Calculations on tetragonal Ba$_{3}$Ca$_{2}$Mo$_{2}$O$_{12}$Sr [P$\bar{4}$m2] with r²SCAN yield an average electronic contribution to the dielectric constant of 4.41. With r²SCAN+rVV10 and r²SCAN, we obtain for BaAg2GeSe3S [P1] an average electronic contribution to the dielectric constant of 6.82. Calculations on trigonal Mo$_{2}$S$_{3}$Se [P3m1] with r²SCAN yield an average electronic contribution to the dielectric constant of 12.10, an isotropic average of the static dielectric tensor of 12.3, an average polar optical phonon (POP) energy of 38 meV and a mean phonon frequency of 34 meV. Calculations on rhombohedral AsInTeZn [R3m] with r²SCAN+rVV10 and r²SCAN yield an average electronic contribution to the dielectric constant of 10.18.